First-principles data

La6Cu3Zn10In2Ga9 (P1), middle dopant pair; HSE06 hybrid DFT (remark: doubtful: it includes the strain energy of another functional's geometry); binding energy Eb of the defect pair (negative for attraction): 0.175 eV
Co8Ga7Ni (Cmmm), middle dopant pair; r2SCAN meta-GGA (remark: doubtful: the cells may be in different spin or electronic states, so their differences needn't come from the stated change); binding energy Eb of the defect pair (negative for attraction): 0.197 eV